{"formula": "hexagonal S2SnTa(0001)", "sg": "#194", "xc": "r2SCAN+rVV10", "surface energy [J/m²]": 0.6}